At the HSE06 on r²SCAN geometries level, an O atom (neighbours Ga at 1.84 Å (which has 3 O), Zn at 1.97 Å (4 O), In at 2.07 Å (5 O); 2.83 Å from the defect) at an O vacancy (charge +1; the missing O was bonded to 1 In, 1 Ga and 1 Zn; nearest metals Ga at 1.6 Å, Zn at 2.4 Å, In at 3.3 Å, Zn at 3.3 Å and Zn at 3.4 Å) in low-density non-crystalline InGaZnO₄ (mass density 5.24 g/cm³) (remark: not checked against measurements; a learned potential made the glass; this form is never the stable one in HSE06) shows an isotropic hyperfine interaction constant of the ¹⁷O nucleus of -50.7 MHz, a ¹⁷O hyperfine coupling Axx (smallest-magnitude principal value) of -37.3 MHz, an intermediate-magnitude ¹⁷O A-tensor principal component of -38.5 MHz and a ¹⁷O hyperfine principal value (largest in magnitude) of -76.4 MHz.